Relaxed structures from a DFT study of a Ga dangling bond (backed by three As) near the interface of Al2O3 on In0.5Ga0.5As(110)

They can include metastable forms and reference structures, such as a clean host or a free molecule. Learned potentials proposed many of the starting structures, and made any amorphous part.

A reaction's end (Al60As54Ga30H4In24O90), relaxed in r2SCAN:
262
Lattice="11.849 0 0 0 12.4576 0 0.4713 -0.3127 30.4117" pbc="T T T"
As 1.653 4.123 0.136
As 1.63 8.232 0.177
As 7.361 8.277 0.175
As 1.632 12.43 0.31
As 7.824 4.164 0.437
Ga 3.094 6.187 0.479
Ga 9.076 1.922 0.65
Ga 8.901 6.476 0.667
Ga 8.934 10.05 0.726
Ga 2.736 10.294 0.819
As 7.729 12.298 0.797
Ga 2.757 2.09 0.859
H 8.533 12.313 2.081
In 0.225 4.12 2.35
In 0.279 8.215 2.431
In 6.116 4.156 2.496
In 6.058 8.203 2.463
In 0.169 12.347 2.498
As 10.489 2.023 2.635
As 4.455 2.106 2.617
As 4.434 6.154 2.574
As 10.443 6.195 2.557
As 4.404 10.246 2.614
As 10.445 10.233 2.641
In 5.843 12.387 2.695
As 1.693 4.092 4.572
As 7.665 4.076 4.616
Ga 9.036 6.158 4.631
As 1.744 8.194 4.613
As 7.632 8.211 4.583
As 1.73 12.371 4.628
Ga 3.064 2.028 4.691
Ga 9.004 1.99 4.655
Ga 3.127 6.128 4.654
Ga 3.072 10.281 4.705
Ga 8.993 10.284 4.657
As 7.604 12.372 4.668
As 10.364 1.969 6.728
In 6.067 4.048 6.711
In 0.11 4.051 6.667
As 4.46 6.114 6.724
As 10.366 6.127 6.715
In 0.111 8.203 6.663
In 6.056 8.192 6.69
As 4.463 10.276 6.742
As 10.366 10.286 6.707
In 0.122 12.359 6.701
As 4.44 1.986 6.752
In 6.044 12.368 6.777
As 1.705 8.19 8.745
Ga 3.051 1.97 8.816
Ga 9.015 1.959 8.821
As 1.686 4.04 8.774
As 7.65 4.029 8.806
Ga 3.066 6.109 8.765
Ga 9.011 6.112 8.799
As 7.652 8.189 8.775
Ga 3.077 10.263 8.797
Ga 9.008 10.274 8.777
As 1.706 12.338 8.792
As 7.642 12.348 8.844
As 4.453 6.088 10.804
In 11.972 8.185 10.834
As 10.355 10.258 10.841
As 4.408 1.943 10.894
As 10.362 1.943 10.911
In 6.027 3.994 10.874
In 11.968 4.012 10.887
As 10.37 6.094 10.88
In 6.044 8.166 10.851
As 4.454 10.24 10.853
In 6.014 12.343 10.91
In 11.976 12.328 10.89
Ga 8.902 10.283 12.846
Ga 8.927 6.044 12.905
Ga 3.103 6.087 12.854
As 7.611 8.144 12.948
As 1.743 8.169 12.896
As 7.56 -0.103 13.015
Ga 3.109 1.932 13.02
Ga 8.984 1.919 12.994
As 1.751 4.013 12.952
As 7.574 3.981 12.991
Ga 3.159 10.247 12.966
As 1.765 12.292 12.953
In 11.73 8.092 14.745
As 10.268 10.216 14.844
As 10.474 1.898 15.006
In 12.023 3.973 15.038
As 10.299 5.956 14.958
As 4.392 6.093 14.952
As 4.535 10.287 15.044
In 11.936 12.22 14.95
As 4.459 1.93 15.149
In 6.01 4.012 15.13
In 6.021 8.156 15.051
In 6.216 -0.098 15.317
H 2.11 9.014 15.998
Ga 2.599 6.248 16.627
Ga 8.939 10.225 16.917
Ga 2.828 1.954 17.024
As 7.914 3.761 17.005
Ga 8.967 5.969 17.04
As 1.188 8.207 16.96
As 1.762 12.223 16.966
As 7.581 8.031 17.186
Ga 3.307 10.111 17.25
Ga 9.614 1.706 17.338
As 1.48 4.143 17.317
As 7.814 -0.076 17.427
O 3.53 6.639 18.25
H 7.14 3.837 18.308
O 10.366 9.99 18.281
O 10.784 2.836 18.475
O 3.424 1.48 18.921
O 9.971 5.56 18.858
O 10.503 0.5 18.995
O 4.979 4.123 19.125
Al 11.328 4.446 19.106
Al 11.013 11.355 19.191
Al 2.122 0.17 19.314
Al 3.812 5.372 19.411
Al 3.844 8 19.354
Al 7.056 8.485 19.624
O 5.24 9.103 19.574
Al 9.755 9.137 19.732
O 8.072 9.912 19.677
O 0.806 11.211 19.766
O 8.783 7.698 19.879
Al 11.177 1.839 19.965
Al 4.025 2.748 19.99
O 6.285 11.614 20.086
O 2.79 4.154 20.229
O 1.117 1.399 20.277
Al 9.003 6.064 20.257
O 2.28 8.385 20.294
O 3.236 11.318 20.27
O 5.94 2.356 20.431
Al 6.246 4.074 20.373
O 0.699 5.737 20.406
O 4.542 6.654 20.416
Al 4.891 10.645 20.379
O 7.351 5.435 20.516
Al 1.922 10.126 20.524
O 11.297 8.571 20.665
Al 6.323 0.728 20.769
O 10.955 3.631 20.753
O 10.091 10.783 20.754
Al 8.107 11.242 20.755
Al 0.804 7.429 20.9
O 8.059 0.576 21.101
O 6.733 7.994 21.401
Al 1.661 4.659 21.491
Al 5.896 6.408 21.558
O 10.677 1.209 21.678
O 3.557 2.197 21.677
Al 1.87 1.827 21.804
O 5.405 4.591 21.866
O 9.833 5.966 21.876
Al 11.203 9.989 21.964
O 5.248 0.45 22.085
O 1.215 9.986 22.147
O 4.997 10.216 22.137
Al 9.023 1.445 22.234
Al 10.221 4.239 22.251
O 7.775 10.53 22.393
O 1.149 3.242 22.527
O 8.758 3.178 22.613
Al 6.484 9.287 22.562
O 2.623 5.486 22.715
O 0.576 7.115 22.713
O 1.431 0.537 22.965
Al 4.828 2.012 22.997
Al 10.635 7.191 23.002
Al 11.484 0.455 23.056
O 5.175 6.66 23.142
O 10.431 8.921 23.171
Al 4.326 5.081 23.323
O 11.055 11.276 23.294
Al 4.769 11.645 23.253
O 8.95 0.474 23.715
O 11.142 4.426 23.732
Al 1.974 9.706 23.717
O 2.897 8.225 23.841
O 6.462 2.007 23.89
Al 1.969 6.664 23.919
O 4.291 3.466 24.039
Al 7.968 11.423 23.951
Al 7.609 3.34 24.114
O 3.212 10.941 24.143
O 4.102 0.779 24.169
O 6.159 8.769 24.193
O 6.269 11.727 24.2
Al 0.48 3.035 24.308
O 11.193 1.597 24.364
Al 4.536 7.696 24.403
Al 2.358 0.602 24.494
O 6.934 4.796 24.649
O 10.138 6.756 24.629
Al 10.724 10.072 24.593
O 3.613 6.067 24.909
O 0.705 9.718 24.912
O 2.076 2.279 24.961
O 8.87 10.307 24.957
Al 9.52 1.315 25.232
Al 6.018 0.71 25.278
Al 11.246 5.376 25.271
O 8.835 2.957 25.352
O 0.918 6.437 25.398
Al 3.709 2.836 25.576
O 12.102 3.878 25.87
Al 6.565 8.547 25.911
O 2.065 -0.158 26.05
O 7.734 0.509 25.965
Al 3.333 11.066 25.982
O 7.536 7.051 26.08
O 4.828 8.22 26.129
Al 9.286 7.072 26.163
O 5.03 1.849 26.343
Al 6.863 5.351 26.285
O 4.94 11.507 26.316
O 10.78 10.357 26.368
Al 3.793 5.652 26.641
O 3.004 4.029 26.741
O 10.209 5.686 26.768
O 2.528 9.749 26.831
Al 0.66 9.984 26.769
Al 8.994 10.139 26.787
O 10.104 1.453 26.881
O 7.146 9.861 26.932
O 5.385 5.476 27.077
Al 1.194 6.858 27.147
Al 8.999 3.09 27.156
Al 1.336 3.706 27.268
O 9.461 8.411 27.292
O 2.912 7.002 27.435
O 7.745 4.349 27.482
Al 3.746 8.605 27.522
O 12.158 8.315 27.585
Al 7.932 0.379 27.732
Al 5.766 10.775 27.701
Al 1.77 0.355 27.828
O 0.955 2.008 27.822
O 0.756 5.312 27.957
O 0.504 11.494 27.961
O 9.089 11.505 27.982
Al 4.972 1.257 28.091
Al 11.098 1.89 28.249
O 6.293 -0.08 28.303
O 3.404 0.597 28.258
O 8.052 2.03 28.271
O 10.416 3.541 28.32
Al 10.869 5.244 28.358
O 4.747 9.62 28.492
Al 10.676 8.286 28.628
Al 10.734 11.514 28.796
Al 6.964 3.362 28.855
O 5.439 2.619 29.03
O 10.522 6.639 29.359
O 10.707 0.742 29.51
O 10.592 9.844 29.497
H 4.637 5.882 29.744

A reaction's end (Al60As54Ga30H4In24O90), relaxed in r2SCAN:
262
Lattice="11.849 0 0 0 12.4576 0 0.4713 -0.3127 30.4117" pbc="T T T"
As 1.637 4.12 0.14
As 1.614 8.231 0.18
As 7.354 8.271 0.169
As 1.62 12.427 0.313
As 7.817 4.16 0.436
Ga 3.076 6.186 0.482
Ga 9.067 1.916 0.648
Ga 8.894 6.471 0.661
Ga 8.927 10.044 0.719
Ga 2.722 10.291 0.823
As 7.719 12.294 0.795
Ga 2.741 2.087 0.865
H 8.521 12.306 2.08
In 0.208 4.121 2.354
In 0.263 8.216 2.434
In 6.101 4.158 2.49
In 6.046 8.202 2.455
In 0.152 12.348 2.497
As 10.472 2.022 2.638
As 4.44 2.108 2.62
As 4.417 6.156 2.575
As 10.427 6.196 2.56
As 4.391 10.245 2.616
As 10.428 10.233 2.643
In 5.828 12.388 2.691
As 1.675 4.097 4.575
As 7.642 4.082 4.616
Ga 9.015 6.163 4.631
As 1.724 8.199 4.619
As 7.609 8.216 4.583
As 1.712 12.375 4.627
Ga 3.045 2.033 4.694
Ga 8.981 1.995 4.654
Ga 3.108 6.133 4.656
Ga 3.055 10.285 4.706
Ga 8.971 10.289 4.657
As 7.581 12.377 4.671
As 10.34 1.978 6.727
In 6.041 4.058 6.71
In 11.936 4.06 6.667
As 4.431 6.123 6.732
As 10.343 6.136 6.716
In 6.03 8.2 6.69
In 11.937 8.212 6.666
As 4.437 10.284 6.749
As 10.341 10.294 6.709
In 11.946 12.368 6.693
As 4.415 1.996 6.759
In 6.018 12.376 6.781
Ga 3.023 1.985 8.823
Ga 8.988 1.971 8.819
As 7.623 4.042 8.805
As 1.652 4.051 8.781
Ga 3.029 6.123 8.771
Ga 8.985 6.124 8.799
As 1.668 8.204 8.758
As 7.626 8.201 8.775
Ga 3.045 10.274 8.802
Ga 8.98 10.286 8.779
As 1.677 12.353 8.786
As 7.615 12.361 8.851
As 4.421 6.104 10.805
In 6.01 8.18 10.844
In 11.93 8.199 10.85
In 5.987 -0.1 10.919
In 11.938 -0.113 10.873
As 4.383 1.96 10.902
As 10.316 1.956 10.919
In 5.996 4.017 10.869
In 11.929 4.026 10.894
As 10.33 6.109 10.886
As 4.427 10.259 10.853
As 10.314 10.275 10.852
Ga 3.089 6.105 12.869
Ga 8.906 6.072 12.929
As 1.726 8.181 12.888
Ga 8.851 10.294 12.856
As 1.754 12.303 12.924
Ga 8.903 1.947 12.988
Ga 3.079 1.956 13.026
As 1.727 4.034 12.951
As 7.523 4.018 12.998
As 7.56 8.161 12.951
Ga 3.137 10.235 12.967
As 7.494 -0.096 13.055
In 11.839 8.187 14.838
As 10.233 10.216 14.839
In 11.807 12.269 14.795
As 10.324 6.061 14.94
As 10.415 1.97 14.965
In 11.98 4.036 15.018
As 4.333 6.104 14.992
In 5.961 4.026 15.141
In 5.994 8.147 15.07
As 4.431 10.254 15.102
As 4.407 1.936 15.182
In 6.155 -0.116 15.388
H 2.769 11.794 16.377
Ga 2.519 6.333 16.682
As 1.538 0.035 16.927
Ga 8.938 10.245 16.934
Ga 2.768 2.139 17.04
As 7.901 3.815 16.985
Ga 9.001 6.008 17.023
As 1.064 8.202 17.123
As 7.582 8.049 17.19
Ga 3.194 9.439 17.158
Ga 9.565 1.781 17.294
As 1.42 4.218 17.31
As 7.823 -0.047 17.457
H 7.166 3.891 18.308
O 3.535 6.594 18.27
O 10.373 9.989 18.278
O 10.771 2.825 18.461
O 3.429 1.483 18.888
O 9.961 5.539 18.85
O 10.564 0.473 18.981
O 4.999 4.101 19.129
Al 11.325 4.441 19.1
Al 11.038 11.33 19.204
Al 2.171 0.15 19.305
Al 3.89 7.995 19.337
Al 3.843 5.356 19.435
Al 7.085 8.476 19.644
O 5.299 9.089 19.612
Al 9.785 9.114 19.724
O 8.109 9.899 19.692
O 0.865 11.186 19.693
Al 11.188 1.819 19.948
O 8.802 7.68 19.869
Al 4.043 2.728 19.984
O 6.322 11.604 20.093
O 2.807 4.135 20.228
O 3.275 11.285 20.201
O 1.142 1.371 20.258
Al 9.014 6.048 20.256
O 2.316 8.357 20.32
O 5.96 2.339 20.435
Al 6.262 4.058 20.383
O 0.696 5.703 20.41
O 4.596 6.643 20.408
Al 4.932 10.63 20.383
O 7.368 5.416 20.53
Al 1.951 10.096 20.501
O 10.961 3.606 20.741
O 11.315 8.56 20.669
Al 6.354 0.716 20.776
O 10.131 10.775 20.759
Al 8.137 11.233 20.763
Al 0.821 7.405 20.865
O 8.09 0.567 21.104
O 6.78 7.974 21.427
Al 1.674 4.64 21.487
Al 5.929 6.394 21.568
O 10.703 1.194 21.676
O 3.571 2.169 21.665
Al 1.881 1.807 21.792
O 5.418 4.574 21.872
O 9.852 5.952 21.87
Al 11.225 9.97 21.971
O 5.269 0.436 22.085
O 1.236 10.006 22.13
O 5.017 10.21 22.143
Al 9.052 1.436 22.236
Al 10.243 4.225 22.241
O 7.796 10.524 22.4
O 1.163 3.222 22.518
O 8.779 3.167 22.612
Al 6.506 9.278 22.569
O 2.636 5.472 22.709
O 0.594 7.107 22.697
O 1.449 0.521 22.958
Al 4.843 2.002 22.991
Al 10.656 7.177 22.993
Al 11.502 0.439 23.057
O 5.19 6.647 23.145
O 10.448 8.906 23.175
Al 4.337 5.07 23.323
O 11.068 11.262 23.299
Al 4.788 11.636 23.26
O 8.969 0.467 23.717
O 11.164 4.412 23.722
Al 1.987 9.7 23.704
O 2.91 8.219 23.835
O 6.477 2.002 23.887
Al 1.979 6.657 23.905
O 4.301 3.452 24.034
Al 7.986 11.417 23.956
Al 7.63 3.332 24.11
O 3.223 10.936 24.14
O 4.119 0.77 24.165
O 6.169 8.762 24.198
O 6.287 11.722 24.206
Al 0.497 3.022 24.302
O 11.211 1.585 24.362
Al 4.548 7.687 24.401
Al 2.376 0.585 24.489
O 6.952 4.786 24.645
O 10.151 6.739 24.62
Al 10.738 10.059 24.595
O 3.622 6.057 24.904
O 0.721 9.709 24.906
O 2.089 2.263 24.956
O 8.884 10.296 24.959
Al 9.542 1.309 25.232
Al 6.041 0.713 25.273
O 8.853 2.949 25.35
Al 11.259 5.363 25.264
O 0.93 6.426 25.388
Al 3.72 2.823 25.572
O 12.115 3.865 25.864
Al 6.575 8.534 25.914
O 2.077 -0.17 26.048
O 7.749 0.504 25.965
Al 3.341 11.05 25.981
O 7.548 7.038 26.077
O 4.839 8.204 26.13
Al 9.299 7.059 26.155
O 5.041 1.836 26.341
Al 6.875 5.339 26.28
O 4.947 11.484 26.318
O 10.794 10.341 26.369
Al 3.803 5.64 26.636
O 3.014 4.016 26.736
O 10.223 5.674 26.763
O 2.538 9.734 26.832
Al 0.673 9.971 26.766
Al 9.006 10.125 26.788
O 10.121 1.447 26.882
O 7.158 9.847 26.935
O 5.395 5.46 27.071
Al 1.204 6.846 27.138
Al 9.012 3.08 27.156
Al 1.346 3.696 27.263
O 9.473 8.396 27.288
O 2.921 6.989 27.434
O 7.756 4.337 27.478
Al 3.758 8.591 27.522
O 12.169 8.302 27.582
Al 7.942 0.368 27.731
Al 5.775 10.759 27.702
Al 1.779 0.345 27.823
O 0.966 1.999 27.822
O 0.766 5.302 27.951
O 0.515 11.483 27.96
O 9.1 11.495 27.979
Al 4.98 1.243 28.089
O 6.303 -0.093 28.301
O 3.412 0.584 28.261
Al 11.109 1.882 28.254
O 8.063 2.02 28.271
O 10.426 3.533 28.323
Al 10.88 5.235 28.354
O 4.758 9.603 28.494
Al 10.687 8.275 28.626
Al 6.97 3.352 28.848
Al 10.745 11.504 28.794
O 5.447 2.608 29.023
O 10.526 6.628 29.357
O 10.712 0.732 29.512
O 10.595 9.834 29.496
H 4.619 5.881 29.747

A reaction's end (Al60As54Ga30H4In24O90), relaxed in r2SCAN:
262
Lattice="11.849 0 0 0 12.4576 0 0.4713 -0.3127 30.4117" pbc="T T T"
As 1.639 4.113 0.137
As 1.619 8.219 0.178
As 7.352 8.266 0.169
As 1.62 12.415 0.313
As 7.819 4.156 0.438
Ga 3.082 6.175 0.479
Ga 9.069 1.912 0.646
Ga 8.894 6.467 0.66
Ga 8.926 10.039 0.719
Ga 2.728 10.281 0.814
As 7.722 12.288 0.798
Ga 2.744 2.077 0.853
H 8.527 12.3 2.082
In 0.213 4.11 2.35
In 0.269 8.205 2.43
In 6.106 4.145 2.489
In 6.048 8.191 2.455
In 0.157 12.335 2.498
As 10.478 2.011 2.636
As 4.444 2.095 2.61
As 4.423 6.143 2.573
As 10.432 6.185 2.554
As 4.395 10.235 2.61
As 10.433 10.221 2.639
In 5.833 12.377 2.69
As 1.681 4.08 4.571
As 7.652 4.065 4.612
Ga 9.024 6.147 4.624
As 1.732 8.183 4.614
As 7.619 8.2 4.578
As 1.717 12.359 4.627
Ga 3.051 2.015 4.68
Ga 8.991 1.978 4.652
Ga 3.114 6.116 4.651
Ga 3.061 10.27 4.698
Ga 8.98 10.271 4.652
As 7.591 12.36 4.667
As 4.426 1.973 6.742
As 10.35 1.956 6.727
In 6.048 4.036 6.701
In 11.944 4.04 6.664
As 4.444 6.104 6.723
As 10.352 6.117 6.708
In 6.042 8.18 6.683
In 11.949 8.191 6.663
As 4.448 10.264 6.739
As 10.351 10.273 6.704
In 0.108 12.347 6.697
In 6.029 12.355 6.773
Ga 8.996 1.948 8.816
Ga 3.033 1.959 8.798
As 1.671 4.03 8.772
As 7.63 4.014 8.795
Ga 3.051 6.099 8.762
Ga 8.993 6.092 8.787
As 1.685 8.176 8.753
As 7.637 8.173 8.77
Ga 3.057 10.25 8.787
Ga 8.991 10.257 8.771
As 1.688 12.328 8.791
As 7.627 12.333 8.846
As 4.44 6.076 10.801
In 6.03 8.151 10.844
In 11.927 8.151 10.829
As 4.434 10.223 10.844
As 10.342 10.247 10.832
As 4.396 1.945 10.873
As 10.353 1.937 10.902
In 6.023 3.993 10.871
In 11.965 4.005 10.894
As 10.338 6.065 10.87
In 5.975 12.336 10.893
In 11.961 12.319 10.892
Ga 8.936 6.03 12.925
Ga 3.102 6.064 12.858
As 1.69 8.114 12.882
As 7.606 8.137 12.935
Ga 3.049 10.186 12.887
Ga 8.924 10.251 12.856
As 7.573 -0.123 12.975
Ga 3.096 1.903 12.985
Ga 8.99 1.934 12.987
As 1.747 3.991 12.961
As 7.556 3.98 12.997
As 1.734 12.277 12.962
As 10.288 10.231 14.844
As 10.339 6.019 14.94
In 11.834 8.157 14.873
As 10.481 1.927 14.998
As 4.344 6.104 14.98
In 11.937 12.243 15.005
As 4.435 1.935 15.14
In 5.983 4.05 15.137
In 12.024 4.01 15.059
In 6.062 8.106 15.058
As 4.171 9.925 15.092
In 6.5 0.293 15.336
H 4.838 11.293 15.31
Ga 2.519 6.291 16.682
Ga 8.972 10.23 16.912
As 7.917 3.802 16.989
Ga 9.024 5.993 17.031
As 1.788 12.131 16.978
Ga 2.812 1.898 17.053
As 7.607 8.05 17.186
As 0.989 8.075 17.183
Ga 9.645 1.769 17.339
As 1.502 4.099 17.323
Ga 2.894 9.729 17.31
As 7.883 -0.039 17.489
O 3.553 6.623 18.242
H 7.149 3.887 18.292
O 10.369 10.01 18.285
O 10.796 2.849 18.482
O 3.432 1.461 18.932
O 9.966 5.548 18.856
O 10.522 0.505 19.012
O 4.991 4.113 19.129
Al 11.351 4.467 19.126
Al 11.027 11.36 19.209
Al 2.131 0.142 19.329
Al 3.841 8.028 19.317
Al 3.835 5.377 19.416
Al 7.06 8.494 19.632
O 5.27 9.106 19.57
Al 9.767 9.13 19.727
O 8.087 9.917 19.677
O 0.818 11.19 19.78
O 8.78 7.695 19.86
Al 11.186 1.843 19.977
Al 4.029 2.744 19.991
O 6.298 11.615 20.088
O 2.803 4.157 20.23
O 1.127 1.387 20.281
Al 9 6.062 20.252
O 2.282 8.347 20.338
O 3.245 11.311 20.28
O 5.952 2.352 20.443
Al 6.249 4.071 20.387
O 0.675 5.693 20.4
O 4.563 6.668 20.401
Al 4.902 10.641 20.372
O 7.354 5.43 20.517
Al 1.941 10.096 20.53
O 11.282 8.558 20.68
Al 6.333 0.724 20.781
O 10.947 3.616 20.759
O 10.099 10.782 20.763
Al 8.123 11.235 20.772
Al 0.789 7.402 20.86
O 8.07 0.569 21.11
O 6.751 7.993 21.41
Al 1.669 4.646 21.492
Al 5.895 6.415 21.556
O 10.686 1.205 21.69
O 3.563 2.193 21.678
Al 1.877 1.815 21.808
O 5.404 4.594 21.87
O 9.83 5.962 21.871
Al 11.211 9.981 21.971
O 5.254 0.446 22.093
O 5.006 10.213 22.136
Al 9.033 1.441 22.241
O 1.217 9.989 22.153
Al 10.217 4.235 22.25
O 7.781 10.525 22.405
O 1.155 3.232 22.528
O 8.757 3.173 22.619
Al 6.487 9.284 22.568
O 2.627 5.479 22.714
O 0.573 7.093 22.693
O 1.438 0.529 22.971
Al 4.831 2.008 23
Al 10.637 7.188 22.993
Al 11.492 0.446 23.064
O 5.176 6.662 23.142
O 10.438 8.916 23.183
Al 4.329 5.08 23.327
O 11.055 11.271 23.304
Al 4.772 11.638 23.254
O 8.951 0.471 23.723
O 11.142 4.415 23.729
Al 1.974 9.702 23.718
O 2.893 8.22 23.847
O 6.463 2.004 23.897
Al 1.963 6.661 23.904
O 4.293 3.462 24.04
Al 7.969 11.42 23.962
Al 7.612 3.336 24.119
O 3.216 10.935 24.146
O 4.106 0.775 24.174
O 6.157 8.768 24.2
O 6.269 11.722 24.209
Al 0.482 3.028 24.306
O 11.198 1.589 24.372
Al 4.534 7.693 24.406
Al 2.364 0.596 24.5
O 10.136 6.746 24.622
Al 10.726 10.067 24.601
O 6.934 4.79 24.655
O 3.618 6.06 24.909
O 0.708 9.717 24.919
O 2.078 2.273 24.967
O 8.871 10.302 24.965
Al 9.527 1.312 25.236
Al 6.02 0.711 25.279
Al 11.245 5.37 25.264
O 8.838 2.952 25.356
O 0.918 6.431 25.39
Al 3.711 2.831 25.577
O 12.102 3.873 25.867
Al 6.564 8.542 25.915
O 7.731 0.503 25.97
Al 3.333 11.054 25.984
O 2.07 -0.165 26.055
O 7.535 7.045 26.081
O 4.828 8.214 26.134
Al 9.286 7.066 26.156
O 5.03 1.842 26.349
Al 6.862 5.346 26.29
O 4.936 11.495 26.329
O 10.781 10.349 26.378
Al 3.795 5.647 26.64
O 3.006 4.024 26.742
O 10.211 5.681 26.765
O 2.528 9.742 26.839
Al 0.662 9.978 26.773
Al 8.992 10.13 26.793
O 10.105 1.447 26.887
O 7.145 9.852 26.942
O 5.386 5.472 27.085
Al 1.194 6.85 27.139
Al 8.998 3.083 27.16
Al 1.337 3.7 27.261
O 9.461 8.401 27.291
O 2.911 6.995 27.436
O 7.745 4.343 27.485
Al 3.747 8.597 27.527
O 12.159 8.306 27.586
Al 7.928 0.371 27.735
Al 5.764 10.764 27.711
Al 1.77 0.352 27.827
O 0.955 2.004 27.823
O 0.757 5.305 27.954
O 0.505 11.491 27.965
O 9.086 11.499 27.987
Al 4.97 1.249 28.096
O 6.291 -0.088 28.312
O 3.4 0.597 28.274
Al 11.099 1.886 28.253
O 8.05 2.023 28.275
O 10.414 3.536 28.323
Al 10.871 5.238 28.353
O 4.746 9.608 28.503
Al 10.676 8.277 28.625
Al 10.733 11.507 28.794
Al 6.96 3.355 28.854
O 5.438 2.612 29.035
O 10.519 6.63 29.359
O 10.705 0.737 29.513
O 10.589 9.836 29.496
H 4.627 5.871 29.748
